DFT results

| Formula | Case | Functional | Remark | Result |
|---|---|---|---|---|
| cubic GaP | Si on the Ga site, charge +1 | r2SCAN meta-GGA | - | d(Si–P) for the 4 closest P atoms 2.28 Å; harmonic silicon–phosphorus stretch constant for the 4 closest phosphorus atoms 7.1 eV/Å² |
| a-SiO₂ with a surface OH coverage of 4.1 per nm² | reaction O-H* + RuCpEt(CO)2 → O-RuEt(CO)2* + CpH (RuCpEt(CO)2 = dicarbonyl(cyclopentadienyl)(ethyl)ruthenium), 1.45 nm² cell | r2SCAN+rVV10 | one patch of a glass that a learned potential made; the reference surface relaxed to a lower form; the slab has a lower form | H–C separation at the saddle point for the bond that forms 1.25 Å; Ru–O separation at the saddle point for the bond that forms 3.34 Å; d_TS(O–H) of the bond cleaved in the reaction 1.61 Å; TS imaginary frequency (lower bound) 202 cm-1 |
| yttrium-doped zinc blende Zn₀.₆₇Mg₀.₃₃O, 4.17% of cation sites, with vacancy compensation on 2.08% of cation sites | stress-free, one quasi-random Zn29Mg16Y2O48 cell | DFT-LDA | not checked against measurements | cell length a 4.516 Å |
| Ni in place of one Cu atom 5.4 Å below the Cu(100) surface | - | rev-vdW-DF2 | - | vertical offset of Ni above the highest atoms of the clean substrate -5.37 Å; displacement Δr of Ni from its nominal lattice site 0.01 Å; d_min(Ni–Cu) 2.54 Å; Bader effective charge of Ni -0.08 e; maximum host-atom displacement Δr_max 0.02 Å |
| wurtzite GaN co-doped with Mg (8.33% of cation sites) and Zr (8.33% of cation sites) | (0001) film at -2% biaxial strain, one quasi-random Ga40Mg4Zr4N48 cell, single domain | DFT-LDA | not checked against measurements | piezoelectric coefficient e33 0.99 C m⁻²; piezoelectric coefficient e31 -0.69 C m⁻²; piezoelectric coefficient e15 -0.45 C m⁻²; e31,f -1.02 C m⁻² |
| the aqueous reaction H3PO4 + Si(OH)3(CH2SiH3) → SiH3(CH3) + Si(OH)3(OP(O)(OH)2) | undissociated molecules at 1 mol/L in pure water, no explicit solvent | ωB97M-V/SMD//B3LYP-D4 | checked against only a few measurements | ΔG_rxn at 25 °C -88.3 kJ/mol; electronic reaction energy -94.1 kJ/mol |
| gas-phase protolysis Ti(N(CH3)2)4 + CH3OH → Ti(N(CH3)2)3(CH3O) + HN(CH3)2 | - | ωB97X-D3(BJ) | - | S(products) − S(reactants) at 298 K and 1 bar 27.3 J/(mol K); change in zero-point energy on reaction 3.0 kJ/mol |
| [11̄00] symmetric tilt grain boundary with (112̄5) boundary plane in hcp Ru | - | GGA-PBEsol | not checked against measurements | work of separation 5.13 J/m² |
| aqueous oxidation of the Si-H bond of Si-H on the dimer of a nine-atom cage cut from Si(100) and capped with H (a cluster model of silicon) by HO2⁻ | 3 further explicit waters, etchant at 1 mol/L, multistep oxidation | r2SCAN-D4/SMD//B3LYP-D4 | this method missed its lab check; the change with temperature is unreliable | lg(k/s⁻¹) per bond from Eyring theory at 80 °C and c(etchant) = 1 mol/L 6.1 |
| surface decomposition of CH₃NH* to CH₃N* + H* on the Al termination of Al₃Ti(110) | - | harmonic transition-state theory on rev-vdW-DF2 | this method missed its lab check on barriers | log₁₀ of the forward rate constant k_f (s⁻¹) at 200 °C 5.9; log₁₀ of the forward rate constant k_f (s⁻¹) at 300 °C 7.1; log₁₀ of the forward rate constant k_f (s⁻¹) at 400 °C 8.0; log10 of the reverse rate constant in s⁻¹ at 300 °C, per site at unit coverages 4.9 |
| gas-phase EI fragmentation RuF₃ + e⁻ → [RuF₂]⁺ + F + 2e⁻ | - | PBE0-D3(BJ)//ωB97X-D3(BJ) | not checked against measurements | thermodynamic threshold energy at 0 K 13.48 eV |
| H at an interstitial site in a-In₂O₃ | mean over sites | r2SCAN + transition-state theory | a learned potential made the glass; not checked against measurements | log10 proton-transfer rate constant (s⁻¹) at 100 °C, O–H···O → O···H–O, lowest-barrier hop, q = +1 6.9; log10 proton-transfer rate constant (s⁻¹) at 250 °C, O–H···O → O···H–O, lowest-barrier hop, q = +1 8.6; log10 proton-transfer rate constant (s⁻¹) at 400 °C, O–H···O → O···H–O, lowest-barrier hop, q = +1 9.5 |
| zinc at the Σ11 (332)[11̄0] symmetric tilt boundary of body-centered cubic Mo | substituting for Mo 3.8 Å from the boundary plane, one solute atom per 0.93 nm² | r2SCAN meta-GGA | this method missed its lab check | ΔE_seg (bulk Mo substitutional reference, negative = exothermic segregation) -0.04 eV |
| AlCl₃ adsorbed on the amorphous InGaZnO₄ surface carrying 6.9 OH per square nanometre | coverage 0.86 per nm², intact | HSE06-D3//r2SCAN+rVV10 | not checked against measurements; one small patch, and a learned potential made the glass; counts from the monomer, though the vapour can be largely dimers; the surface is metastable, as it has a lower form; a bond of the surface opens | E_ads (negative for stable adsorption) -2.92 eV |
| (112̄0) 4H-SiC with a nitrided SiO₂ dielectric | C atom (bonded to 1 H at 1.08 Å and 3 Si at 1.86 to 1.87 Å; bonded to the added H; 3.9 Å into the 4H-SiC from the interface) at a Si vacancy with added 4 H (charge 0; 1.9 Å into the 4H-SiC from the interface) in a stack | HSE06 hybrid DFT | one small model of the interface | q_IAO(C) in the ground state -0.99 e |
| Mn adatom on a free-standing 1T-SnS₂ monolayer containing a single top-layer S vacancy | where it lands from below | r2SCAN+rVV10 | - | total spin moment of the cell 3 Bohr magnetons; nearest-neighbour Mn–S distance 2.27 Å |